monoclinic Sb₂O₃ (space group No. 12); r2SCAN+rVV10; elastic constant C44: 16.0 GPa; elastic constant C55: 6.6 GPa; elastic constant C66: 3.2 GPa; elastic constant C15: -3.7 GPa; elastic constant C25: 4.1 GPa; elastic constant C35: -1.2 GPa